Computed values

clean (110) surface of GaAs, Si atom (in Cl2HSi; bonded to H and 2 Cl, and to As of the surface) of reacted SiHCl3 (split into Cl2HSi (on As) and Cl (on Ga)), adsorbed at a surface density of 0.74 × 10¹⁴ per cm² by r2SCAN ΔSCF on r2SCAN+rVV10 geometries (remark: its lab check passed, but had no case like this; other products may be lower) → BE(Si 2p3/2) relative to E_vac of the surface prior to adsorption (single-line experimental calibration) 107.05 eV
2×1-reconstructed Si(100) slab with both atoms of every dimer singly H-terminated, surface Si atom (bonded to H and 2 Si, and to N of the adsorbate; 0.1 Å above the adsorbate-free surface's top heavy atom; one of 2 alike) beside reacted NO (inserted into a surface Si-Si bond), adsorbed at a surface density of 0.85 × 10¹⁴ per cm² by r2SCAN ΔSCF on r2SCAN+rVV10 geometries (remark: its lab check passed, but had no case like this; other products may be lower) → BE(Si 2p3/2) relative to E_vac of the surface prior to adsorption (single-line experimental calibration) 104.70 eV, binding energy offset of the silicon 2p3/2 photoemission peak from the substrate's own peak 0.85 eV, Si 2p3/2 core-level shift excluding final-state screening, relative to the same line of the substrate 0.33 eV, final-state (screening) contribution to the Si 2p3/2 binding energy shift from the substrate line 0.52 eV
α-cristobalite SiO2(101) with 4.9 Q³ silanols/nm², Si atom (in Cl2Si; bonded to 2 Cl, and to 2 O of the surface) of the adsorbed product of the step O-H* + O-SiCl3* → (O)2SiCl2* + HCl (earlier: SiCl4 binds at O-H and loses Cl as HCl), adsorbed at a surface density of 0.61 × 10¹⁴ per cm² by r2SCAN ΔSCF on r2SCAN+rVV10 geometries (remark: its lab check passed, but had no case like this; the product may have lower forms) → BE(Si 2p3/2) relative to E_vac of the surface prior to adsorption (single-line experimental calibration) 109.65 eV, binding energy offset of the silicon 2p3/2 photoemission peak from the substrate's own peak 1.01 eV, Si 2p3/2 core-level shift excluding final-state screening, relative to the same line of the substrate 1.26 eV, final-state (screening) contribution to the Si 2p3/2 binding energy shift from the substrate line -0.25 eV
amorphous Si2N2O with 1.7 NH2, 3.4 OH and 3.4 NH per nm², surface Si atom (bonded to 2 O and N, and to C of the adsorbate; 1.7 Å below the adsorbate-free surface's top heavy atom) beside reacted CO (turned into CH2NO (with NH2 from the slab, on Si)), coverage 0.85 per nm² by r2SCAN ΔSCF on r2SCAN+rVV10 geometries (remark: its lab check passed, but had no case like this; one small patch, and a learned potential made the glass; the surface is metastable, as it has a lower form; other products may be lower) → BE(Si 2p3/2) relative to E_vac of the surface prior to adsorption (single-line experimental calibration) 106.85 eV, binding energy offset of the silicon 2p3/2 photoemission peak from the substrate's own peak 0.19 eV, Si 2p3/2 core-level shift excluding final-state screening, relative to the same line of the substrate 0.06 eV, final-state (screening) contribution to the Si 2p3/2 binding energy shift from the substrate line 0.13 eV
clean monoclinic ZrO2(-111) surface, Si atom (bonded to 2 H and I, and to O of the surface) of intact adsorbed SiH2I2, adsorbed at a surface density of 0.75 × 10¹⁴ per cm² by r2SCAN ΔSCF on r2SCAN+rVV10 geometries (remark: its lab check passed, but had no case like this; partly dissociated, with a bond stretched by over 18%; at best metastable, as a reacted form is lower) → BE(Si 2p3/2) relative to E_vac of the surface prior to adsorption (single-line experimental calibration) 106.74 eV
pristine C54 TiSi2(001), surface Si atom (bonded to Si and 4 Ti, and to W of the adsorbate; level with the adsorbate-free surface's top heavy atom) beside intact adsorbed W(NtBu)2(NMe2)2, adsorbed at a surface density of 0.64 × 10¹⁴ per cm² by PBEsol ΔSCF on r2SCAN+rVV10 geometries (remark: its lab check passed, but had no case like this; the thin slab distorts; the surface is metastable, as it has a lower form; partly dissociated, with a bond stretched by over 18%; a bond of the surface opens) → EB(Si 2p3/2) (EF = 0, calibrated to one experimental line) 99.20 eV, binding energy offset of the silicon 2p3/2 photoemission peak from the substrate's own peak 0.04 eV
β-Si3N4 (0001) surface without adsorbates, surface Si atom (bonded to 3 N, and to C of the adsorbate; 0.1 Å below the adsorbate-free surface's top heavy atom) beside reacted C2H6 (split into C2H5 (on Si) and H (on N)), adsorbed at a surface density of 0.67 × 10¹⁴ per cm² by PBEsol ΔSCF on r2SCAN+rVV10 geometries (remark: its lab check passed, but had no case like this; the surface is metastable, as it has a lower form; other products may be lower) → BE(Si 2p3/2) relative to E_vac of the surface prior to adsorption (single-line experimental calibration) 105.90 eV, binding energy offset of the silicon 2p3/2 photoemission peak from the substrate's own peak -0.83 eV
bare wurtzite ZnO(10-10), Si atom (in SiH2; bonded to 2 H, and to 2 O of the surface) of the adsorbed product of the step SiH3* → SiH2* + H* (earlier: SiH3(NiPr2) dissociates at its bond to NiPr2), coverage 0.75 per nm² by r2SCAN ΔSCF on r2SCAN+rVV10 geometries (remark: its lab check passed, but had no case like this; the product may have lower forms) → BE(Si 2p3/2) relative to E_vac of the surface prior to adsorption (single-line experimental calibration) 106.52 eV
clean monoclinic HfO2(-111) surface, Si atom (bonded to 3 H and N; one of 2 alike) of intact adsorbed trisilylamine, adsorbed at a surface density of 0.76 × 10¹⁴ per cm² by PBEsol ΔSCF on r2SCAN+rVV10 geometries (remark: its lab check passed, but had no case like this; at best metastable, as a reacted form is lower) → BE(Si 2p3/2) relative to E_vac of the surface prior to adsorption (single-line experimental calibration) 106.37 eV
bare Ge(100), with buckled dimers (p(2×2)), Si atom (bonded to 3 H and N; one of 3 alike) of intact adsorbed trisilylamine, coverage 0.78 per nm² by PBEsol ΔSCF on r2SCAN+rVV10 geometries (remark: its lab check passed, but had no case like this; at best metastable, as a reacted form is lower) → BE(Si 2p3/2) relative to E_vac of the surface prior to adsorption (single-line experimental calibration) 106.27 eV
adsorbate-free 4H-SiC(11-20) surface, surface Si atom (bonded to 3 C, and to C of the adsorbate; 0.1 Å above the adsorbate-free surface's top heavy atom) beside reacted InMe3 (split into CH3In (on C and Si), CH3 (on Si) and CH3 (on C)), adsorbed at a surface density of 0.93 × 10¹⁴ per cm² by PBEsol ΔSCF on r2SCAN+rVV10 geometries (remark: its lab check passed, but had no case like this; other products may be lower) → BE(Si 2p3/2) relative to E_vac of the surface prior to adsorption (single-line experimental calibration) 105.08 eV, binding energy offset of the silicon 2p3/2 photoemission peak from the substrate's own peak -0.49 eV
Si0.5Ge0.5(100)(2×1) surface with one chlorine atom bonded to each end of every dimer, Si atom (in H8NSi3; bonded to 2 H and N, and to Cl of the surface) of reacted trisilylamine (split into ClH8NSi3 (with Cl from the slab, with no bond to the surface) and H (on Ge)), adsorbed at a surface density of 0.82 × 10¹⁴ per cm² by HSE06 ΔSCF on r2SCAN+rVV10 geometries (remark: its lab check passed, but had no case like this; one random arrangement of the alloy; other products may be lower) → BE(Si 2p3/2) relative to E_vac of the surface prior to adsorption (single-line experimental calibration) 107.22 eV, binding energy offset of the silicon 2p3/2 photoemission peak from the substrate's own peak 1.78 eV
1 ML H(fcc)/Ru(0001), Si atom (in a molecule with no bond to the surface; bonded to N and 3 C) of intact adsorbed SiMe3(NMe2), adsorbed at a surface density of 0.99 × 10¹⁴ per cm² by r2SCAN ΔSCF on r2SCAN+rVV10 geometries (remark: its lab check passed, but had no case like this; the hole is probably overscreened in this small cell) → EB(Si 2p3/2) (EF = 0, calibrated to one experimental line) 100.17 eV
pristine palladium (111) substrate, Si atom (bonded to 2 N and 2 C) of intact adsorbed SiMe2(NMe2)2, adsorbed at a surface density of 0.95 × 10¹⁴ per cm² by PBEsol ΔSCF on r2SCAN+rVV10 geometries (remark: its lab check passed, but had no case like this) → EB(Si 2p3/2) (EF = 0, calibrated to one experimental line) 101.34 eV
adsorbate-free CoSi2(111) cut to expose an intact Si-Co-Si sandwich layer, surface Si atom (bonded to 3 Co and 3 Si, and to W of the adsorbate; level with the adsorbate-free surface's top heavy atom) beside reacted WCl6 (split into Cl5W (on Co and Si) and Cl (on Si)), adsorbed at a surface density of 0.91 × 10¹⁴ per cm² by r2SCAN ΔSCF on r2SCAN+rVV10 geometries (remark: its lab check passed, but had no case like this; other products may be lower) → EB(Si 2p3/2) (EF = 0, calibrated to one experimental line) 98.71 eV, binding energy offset of the silicon 2p3/2 photoemission peak from the substrate's own peak -0.68 eV, Si 2p3/2 core-level shift excluding final-state screening, relative to the same line of the substrate -0.34 eV, final-state (screening) contribution to the Si 2p3/2 binding energy shift from the substrate line -0.34 eV
NiSi(010) (clean surface, Pnma indexing, b = shortest axis), surface Si atom (bonded to 4 Ni and Si, and to C of the adsorbate; level with the adsorbate-free surface's top heavy atom) beside intact adsorbed Ru(EtCp)2, adsorbed at a surface density of 0.44 × 10¹⁴ per cm² by r2SCAN ΔSCF on r2SCAN+rVV10 geometries (remark: its lab check passed, but had no case like this; the thin slab distorts; the surface is metastable, as it has a lower form; partly dissociated, with a bond stretched by over 18%) → EB(Si 2p3/2) (EF = 0, calibrated to one experimental line) 99.43 eV, binding energy offset of the silicon 2p3/2 photoemission peak from the substrate's own peak -0.14 eV, Si 2p3/2 core-level shift excluding final-state screening, relative to the same line of the substrate -0.10 eV, final-state (screening) contribution to the Si 2p3/2 binding energy shift from the substrate line -0.04 eV
p(2×2)-O/Ir(111) (0.25 ML, fcc hollow), Si atom (bonded to 3 H and N) of intact adsorbed SiH3(NMe2), adsorbed at a surface density of 0.98 × 10¹⁴ per cm² by RPBE ΔSCF on r2SCAN+rVV10 geometries (remark: its lab check passed, but had no case like this; at best metastable, as a reacted form is lower) → EB(Si 2p3/2) (EF = 0, calibrated to one experimental line) 100.68 eV
bare anatase TiO2(101), Si atom (in Cl3Si; bonded to 3 Cl, and to O of the surface) of reacted SiCl4 (split into Cl3Si (on O and Ti) and Cl (on Ti)), coverage 0.86 per nm² by r2SCAN ΔSCF on r2SCAN+rVV10 geometries (remark: its lab check passed, but had no case like this; other products may be lower) → BE(Si 2p3/2) relative to E_vac of the surface prior to adsorption (single-line experimental calibration) 108.84 eV
bare zinc-blende ZnS(110), Si atom (in Cl3Si; bonded to 3 Cl, and to S of the surface) of reacted SiCl4 (split into Cl3Si (on S and Zn) and Cl (on Zn)), adsorbed at a surface density of 0.82 × 10¹⁴ per cm² by HSE06 ΔSCF on r2SCAN+rVV10 geometries (remark: its lab check passed, but had no case like this; other products may be lower) → BE(Si 2p3/2) relative to E_vac of the surface prior to adsorption (single-line experimental calibration) 108.16 eV
bare β-Ga2O3(010), Si atom (in C4H12NSi; bonded to N and 2 C, and to O of the surface) of reacted SiMe2(NMe2)2 (split into C4H12NSi (on Ga and O) and C2H6N (on Ga)), coverage 0.73 per nm² by HSE06 ΔSCF on r2SCAN+rVV10 geometries (remark: its lab check passed, but had no case like this; the surface is metastable, as it has a lower form; other products may be lower) → BE(Si 2p3/2) relative to E_vac of the surface prior to adsorption (single-line experimental calibration) 107.75 eV
a-Al2O3 (7.2 OH/nm²), Si atom (in SiH3; bonded to 3 H, and to O of the surface) of the adsorbed product of the step O-H* + SiH3(NiPr2) → O-SiH3* + HNiPr2, adsorbed at a surface density of 0.90 × 10¹⁴ per cm² by HSE06 ΔSCF on r2SCAN+rVV10 geometries (remark: its lab check passed, but had no case like this; one small patch, and a learned potential made the glass; the surface is metastable, as it has a lower form; the product may have lower forms) → BE(Si 2p3/2) relative to E_vac of the surface prior to adsorption (single-line experimental calibration) 106.10 eV
pristine tungsten (110) substrate, Si atom (in SiH2; bonded to 2 H, and to 3 W of the surface) of reacted SiH3Cl (split into SiH3 (on W) and Cl (on W)), adsorbed at a surface density of 0.88 × 10¹⁴ per cm² by PBEsol ΔSCF on r2SCAN+rVV10 geometries (remark: its lab check passed, but had no case like this; other products may be lower) → EB(Si 2p3/2) (EF = 0, calibrated to one experimental line) 99.87 eV
clean (111) surface of Cu2O, Si atom (in C3H9Si; bonded to 3 C, and to O of the surface) of reacted SiMe3Cl (split into C3H9Si (on Cu and O) and Cl (on Cu)), adsorbed at a surface density of 0.81 × 10¹⁴ per cm² by PBEsol ΔSCF on r2SCAN+rVV10 geometries (remark: its lab check passed, but had no case like this; another termination may be more stable; the surface is metastable, as it has a lower form; includes a rearrangement of the slab; other products may be lower) → BE(Si 2p3/2) relative to E_vac of the surface prior to adsorption (single-line experimental calibration) 106.23 eV
pristine copper (111) substrate, Si atom (bonded to 4 O) of intact adsorbed Si(OMe)4, adsorbed at a surface density of 1.14 × 10¹⁴ per cm² by RPBE ΔSCF on r2SCAN+rVV10 geometries (remark: its lab check passed, but had no case like this; the hole is probably overscreened in this small cell) → EB(Si 2p3/2) (EF = 0, calibrated to one experimental line) 102.90 eV